First-principles data

| crystal | space group | functional | remark | dissociative chemisorption energy of H2O with fragments on neighbouring sites at the r²SCAN level [eV] |
|---|---|---|---|---|
| (110) AlCu9Sr2 surface | Cmmm, orthorhombic | r²SCAN | on the SrCu side of (110), next to Cu and Sr | -2.36 |